| crystal | space group | system | method | remark | result |
|---|---|---|---|---|---|
| wurtzite ZnO | P63mc | Ru on Zn's site, charge +3, spin 1/2, about Cs symmetry, nucleus: O with 3 Zn at 1.96 to 1.99 Å and 1 Ru at 2.08 Å, 2.08 Å from the atom with the most spin | PBEsol on HSE06 geometries | - | Fermi contact hyperfine coupling a_iso of ¹⁷O 1.94 MHz; anisotropic ¹⁷O hyperfine coupling constant b (A∥ = a + 2b) -1.46 MHz; nuclear quadrupole coupling constant of ¹⁷O -1.70 MHz; Voronoi spin population of the atom 0.007 electrons |
| an isolated pair of neutral Ne and Au atoms | - | lowest electronic state found, head-on collision, by centre-of-mass energy | scalar-relativistic PBE0 | not checked against measurements | r_min at 1 eV 2.094 Å; r_min at 3 eV 1.791 Å; r_min at 10 eV 1.496 Å; r_min at 30 eV 1.250 Å; r_min at 100 eV 0.984 Å; r_min at 300 eV 0.750 Å |
| adsorbate-free W(100) | - | one impact of a neutral 25 eV He atom, incidence along the surface normal, impact parameter 1.36 Å with respect to first-layer W and 1.23 Å with respect to W at 1.5 Å depth, surface temperature 0 K, depth counted downward from the top host atom | r2SCAN molecular dynamics | one trajectory, not a mean | slab kinetic energy at 12.2 fs 0.08 eV; slab kinetic energy at 14.7 fs 0.47 eV; slab kinetic energy at 19.1 fs 0.96 eV; slab kinetic energy at 27.4 fs 1.67 eV; slab kinetic energy at 42.1 fs 1.41 eV; slab kinetic energy at 54.6 fs 1.23 eV |
| SiOCH modeled as methylated amorphous SiO2 with 2.8 Si-CH3 and 1.4 OH groups per nm², following O-H* + MoCl5 → O-MoCl4* + HCl | - | H2 adsorbed, supercell area of 1.45 nm² | r2SCAN+rVV10 | not checked against measurements; one patch of a glass that a learned potential made; the reference surface relaxed to a lower form; the slab may have a lower form | molecular adsorption energy, E(surface + molecule) − E(surface) − E(molecule) -0.03 eV |
| bare C54-phase TiSi2(001) | - | reaction Hf(NMe2)4 → C8H23HfN4* + H* (by C-H scission; Hf(NMe2)4 = tetrakis(dimethylamido)hafnium) at a full inhibitor layer of aniline (bound by aniline → C6H6N* + H*; 4.5 per nm²), less one molecule per cell,, supercell area of 1.57 nm² | optB88-vdW//r2SCAN+rVV10 | not checked against measurements; other bonds change too; the inhibitors move aside, over an unknown barrier; the slab has a lower form | saddle-point energy relative to the isolated reactants 0.94 eV; reaction barrier from the adsorbed state 2.14 eV; shift of the transition-state energy by the inhibitor, inhibited less uninhibited surface, each at its best site 3.24 eV; ΔE, separated reactants → adsorbed products 0.40 eV |
| amorphous Al2O3 surface at a coverage of 7.2 OH per nm² | - | N atom (bonded to 3 C; one of 2 alike) of intact adsorbed 1,3-dimethylimidazol-2-ylidene, at a coverage of 0.90/nm² | HSE06 ΔSCF on r2SCAN+rVV10 geometries | not checked against measurements; one small patch, and a learned potential made the glass; the surface is metastable, as it has a lower form | core-level N 1s binding-energy shift (relative to N bonded to 3 C in gaseous IMe) 0.94 eV |
| rutile-phase TiO2 containing 2 La in place of Ti and 1 vacant O site per 8 formula units | - | lowest-energy site configuration examined, film of (110) orientation biaxially strained to +2%, P1 space group, axes as in ideal rutile with b ≥ a, single domain at 0 K with the cell held fixed | r2SCAN+rVV10 with PBEsol's Born charges and ε∞ | this method missed its lab check; the rutile cell is partly reconstructed; for one orientation of the dopants; undoped rutile TiO2 comes out much too soft | through-thickness large-signal dielectric constant κ for a ±1 MV/cm field swing 14.0; out-of-plane induced polarization at 1 MV/cm 1.15 μC cm⁻²; out-of-plane energy storage density at 1 MV/cm 0.58 J/cm³ |
| RhF6 adsorbate on the Al/Rh-terminated RhAl(110) facet | - | - | detailed balance with unit sticking on RPBE//rev-vdW-DF2 | the same calculation in rev-vdW-DF2 missed its lab check on binding energies; some starts fell apart, so it may be short-lived | log10 of the desorption rate constant in s⁻¹ at 200 °C -30.2; log10 of the desorption rate constant in s⁻¹ at 300 °C -22.3; log10 of the desorption rate constant in s⁻¹ at 400 °C -16.7 |
| free-standing (112) slab of tetragonal (P42/nmc) HfO2 with 8 cation layers | - | orientation referred to a 3.6 Å × 3.6 Å × 5.2 Å cell, in-plane strain εxx = εyy = -3%, uncovered faces | one-shot HSE06 on r2SCAN+rVV10 orbitals and geometries | not checked against measurements; it may have no barrier to the lower form; only metastable | surface energy per unit area (mean of both faces, relative to the equally strained crystal) 1.55 J/m²; energy above the unstrained bulk P21/c phase 632.0 meV per cation |
| C atom adsorbed on the Co(0001) surface | - | - | rev-vdW-DF2 | - | minimum adsorbate–surface C–Co distance 1.77 Å |
| CH3NCH2 adsorbate on the Ni/Si-terminated NiSi(111) facet | - | - | rev-vdW-DF2 | this method missed its lab check on binding energies | harmonic Gibbs free energy of adsorption at 10 Pa and 200 °C -1.02 eV; harmonic Gibbs free energy of adsorption at 10 Pa and 300 °C -0.73 eV; harmonic Gibbs free energy of adsorption at 10 Pa and 400 °C -0.45 eV |
| the second transition state in the aqueous cleavage of the Ti-N bond of Ti(OH)3-NHTi(OH)3 (a cluster model of the oxidised surface of a nitride of Ti) by Cl⁻ | - | 3 further explicit waters, etchant at 1 mol/L, a path on which the metal first binds the new group; at this point: 2 H transfers | B3LYP-D4/C-PCM | - | Ti–N(leaving group) distance 2.180 Å; magnitude of the imaginary frequency ν‡ 1193 1/cm |